Computed values

Hg4Se3Te in R-3m
functional: DFT (PBEsol)
formation energy per atom: -0.10 eV/atom

ZrTi$_2$RuN$_4$ in R3m
functional: SOGGA
near-Fermi-level density of states (DOS, window half-width ≈ 0.2 eV): 0.255 states/eV per atom

CaAg$_3$Ga$_2$ in Cmmm, (001) in-plane biaxial strain of -2%
functional: r2SCAN-L
atomic volume: 19.2 Å^3/atom

CuGaAl$_2$ in Cmcm
functional: DFT (r2SCAN)
formation energy per atom: -0.03 eV/atom

AgZr$_2$Sn in I4/mmm
functional: hybrid DFT (HSE06)
atomic volume: 20.8 Å^3/atom

arsenopyrite-type FeAsTe, under uniaxial strain of -2% in the [010] direction
functional: hybrid DFT (HSE06)
lowest ω$_{opt}$(Γ) (< 0 if imaginary): 108.7 1/cm

CsMgBeBr$_5$ in P1
functional: hybrid DFT (HSE06)
calculated band gap: 5.58 eV

HfSSe in P3m1, at 2 GPa
functional: vdW-DF2
calculated lowest direct bandgap: 1.028 eV

ZnGa2SiP4 in I-42m
functional: WC
lowest ω$_{opt}$(Γ) (< 0 if imaginary): 96.05 1/cm

Cs$_2$LiSb in F$\bar{4}$3m
functional: DFT (PBEsol)
atomic volume: 36.7 Å^3/atom

Be4CdZn3S8 in P3m1
functional: PET-MAD-S 1.6 (machine-learned potential)
polycrystalline shear modulus in the Voigt-Reuss-Hill approximation: 40.17 GPa
E$_{Hill}$: 103.2 GPa
second-order elastic constant C$_{11}$: 129.9 GPa
second-order elastic constant C$_{12}$: 53.88 GPa
second-order elastic constant C$_{13}$: 42.71 GPa
second-order elastic constant C$_{33}$: 187.3 GPa

β-Ge3N4 in P63/m, at 5 GPa
functional: DFT (PBEsol)
atomic volume: 12.1 Å^3/atom

AuCd4 in I4/mmm
functional: MACE-MPA-0 (machine-learned potential)
remark: without LO-TO splitting
highest Γ-point phonon frequency: 140 1/cm

Sn$_2$PbSi in P3m1, 3 GPa
functional: DFT (r2SCAN)
remark: without LO-TO splitting
highest Γ-point phonon frequency: 430 1/cm

GaAl$_2$AsN$_2$ in P3m1
functional: PET-OMat-S (machine-learned potential)
remark: without LO-TO splitting
highest Γ-point phonon frequency: 707 1/cm

AgZnScSe3 in Cm
functional: MACE-MPA-0 (machine-learned potential)
bulk modulus: 44 GPa

CsRbAuSb in P2$_1$/m
functional: DFT (r2SCAN)
formation energy per atom: -0.63 eV/atom

LaZr2Ni in P4/mmm
functional: DFT (r2SCAN)
atomic volume: 21.9 Å^3/atom

WMoSi$_2$ in Imm2
functional: hybrid DFT (HSE06)
remark: without LO-TO splitting
highest Γ-point phonon frequency: 440 1/cm

In2Au2Pd in P-3m1
functional: revTPSS
remark: doubtful: it includes the strain energy of another functional's geometry
formation energy per atom: -0.17 eV/atom

α-As2Te3 in C2/m, +2% biaxial strain in the (001) plane, other dimensions held
functional: HSE06+D3
average nearest-neighbor distance: 2.683 Å
shortest Te–X distance (X in the first shell): 2.620 Å
longest Te–neighbour distance in the first coordination sphere: 3.320 Å

BSH in P21/m
functional: r2SCAN+D3(BJ)
remark: without LO-TO splitting
highest Γ-point phonon frequency: 2667 1/cm

AlNbO4 in I-4m2, +1% biaxial strain in the (001) plane
functional: hybrid DFT (HSE06)
calculated lowest direct bandgap: 3.276 eV

Hf3Pd in P4/mmm
functional: SevenNet-l3i5 (machine-learned potential)
atomic volume: 20.2 Å^3/atom